First-principles data

S-covered Mo(100) at a coverage of 5.1 S atoms/nm², starting from the clean surface, reaction 1/2 S2(g) → S(surface), 0.79 nm² cell
functional: RPBE//r2SCAN+rVV10
remark: r2SCAN+rVV10 missed its lab check; r2SCAN+rVV10's magnetism here may be an artefact
average reaction energy from zero to this coverage: -3.74 eV
coverage-averaged reaction energy, 2.5 nm⁻² → this coverage: -3.65 eV